Computed values

Formula & Functional & Remark & Result \\
\hline
gas-phase reaction WO2I → WO2 + I & r²SCAN+rVV10//PBE0-D3(BJ) & not checked against measurements & reaction enthalpy at 298 K 339.3 kJ/mol \\
vapor-phase ligand metathesis of SiCl$_4$ with Zn(C$_2$H$_5$)$_2$ giving SiCl$_3$CH$_2$CH$_3$ and Zn(C$_2$H$_5$)Cl & PW6B95-D3(BJ)//ωB97X-D3(BJ) & not checked against measurements & reaction enthalpy at 298 K -103.4 kJ/mol \\
gas-phase reaction Ir(CH2CHCHCH2)Cp → IrCp + CH2CHCHCH2 & rev-vdW-DF2//PBE0-D3(BJ) & not checked against measurements & reaction enthalpy at 298 K 447.6 kJ/mol \\
vapor-phase ligand metathesis of InCl$_3$ with AlI$_3$ giving InCl$_2$I and AlClI$_2$ & PW6B95-D3(BJ)//ωB97X-D3(BJ) & not checked against measurements & reaction enthalpy at 298 K -40.5 kJ/mol \\
gas-phase reaction TaCl4 → TaCl3 + Cl & ωB97M-V//PBE0-D3(BJ) & spin-contaminated; a ground state's spin is unsure & reaction enthalpy at 298 K 417.5 kJ/mol \\
the gas-phase reaction SnH3(NH2) → SnH2 + NH3 & ωB97M(2)//PBE0-D3(BJ) & not checked against measurements & reaction enthalpy at 298 K 69.9 kJ/mol \\
vapor-phase exchange reaction of HfF$_4$ with SiH$_3$N(CH$_3$)$_2$ yielding Hf(N(CH$_3$)$_2$)F$_3$ and SiH$_3$F & PBE0-D3(BJ)//ωB97X-D3(BJ) & not checked against measurements & reaction enthalpy at 298 K 24.9 kJ/mol \\
the gas-phase reaction Zr(NHtBu)4 → Zr(NH2)(NHtBu)3 + Me2C=CH2 & ωB97M-V//PBE0-D3(BJ) & not checked against measurements & reaction enthalpy at 298 K 68.0 kJ/mol; Gibbs energy of reaction at 298 K and 1 bar 6 kJ/mol; Gibbs energy of reaction at 500 K and 1 bar -40 kJ/mol; Gibbs energy of reaction at 700 K and 1 bar -85 kJ/mol \\
the gas-phase oxidative addition Co(CO)3 + CH3CH2I → Co(C2H5)I(CO)3 & PBE0-D3(BJ)//ωB97X-D3(BJ) & the same calculation in ωB97M-V missed its lab check on transition metals' reaction enthalpies; the path may end in a higher isomer of the product & reaction enthalpy at 298 K -78.5 kJ/mol \\
reaction of TiCl$_4$ with Si$_2$Cl$_6$ to form Ti(SiCl$_3$)Cl$_3$ and SiCl$_4$ in the gas phase & r²SCAN-D4//ωB97X-D3(BJ) & not checked against measurements & reaction enthalpy at 298 K 78.2 kJ/mol \\
gas-phase reaction TeF2 + H2O → TeF(OH) + HF & PBE0-D3(BJ) & not checked against measurements & reaction enthalpy at 298 K 2.0 kJ/mol; reaction entropy at 298 K and 1 bar 0 J/(mol K) \\
the gas-phase ligand exchange AlF3 + SiCl4 → AlClF2 + SiCl3F & PBE0-D3(BJ)//ωB97X-D3(BJ) & not checked against measurements & reaction enthalpy at 298 K -26.3 kJ/mol \\